DFT results

[PET-OMat-S (machine-learned potential)] MnFe3Co2Pt4 [Pmm2]: bulk modulus = 238 GPa
[r2SCAN+D3(BJ)] VS2H [R3m], on the lattice of NbS2H: bulk modulus = 27 GPa
[PET-OMat-S (machine-learned potential)] Mo2IrCo5 [Amm2]: bulk modulus = 242 GPa
[rVV10] CI2OS [P21/c]: bulk modulus = 10 GPa
[SevenNet-0+D3(BJ) (machine-learned potential)] Sr2SI2 [R-3m]: bulk modulus = 19 GPa
[PBEsol] TiCoAl2 [P4/mmm]: bulk modulus = 146 GPa
[PET-OMat-S (machine-learned potential)] IrC6N6H3 [P-31m]: bulk modulus = 50 GPa
[r²SCAN] KLaS2 [R-3m]: bulk modulus = 40 GPa
[PET-OMat-S (machine-learned potential)] MoMnPt4Al2 [P4mm]: bulk modulus = 185 GPa
[r²SCAN] Cu2CdGeS3Se [Cm]: bulk modulus = 74 GPa
[EAM (force field)] ZrCuAl [Imma]: bulk modulus = 107 GPa
[MACE-MPA-0 (machine-learned potential)] CuAu6Al [P4/mmm]: bulk modulus = 128 GPa